{"compound": "Ni substituting for Si at the coincidence interface of tetragonal WSi2(110) with Ti-terminated TiN(111)", "system": "substituting on the most open Si site, one solute atom per 0.71 nm², matched at 4:9 surface cells, rotated by 0.2°, TiN strained by 1.2% and 0.4%", "method": "r²SCAN", "remark": "not checked against measurements; an idealized interface, with no sites tried inside the TiN", "segregation energy relative to a substitutional site in bulk WSi2 (negative = favorable segregation) [eV]": -0.11}
{"compound": "amorphous In-Ga oxide (In:Ga = 1:5)", "system": "mean spectrum of 8 random O atoms, defect-free, quenched sample 7, 1 eV broadening, energy scale calibrated to ZnO's measured peak", "method": "LAK with a full core hole on r2SCAN geometries", "remark": "not checked against measurements; a learned potential made the glass", "O K-edge XANES peak cross-section (only peak) [Mb]": 0.99}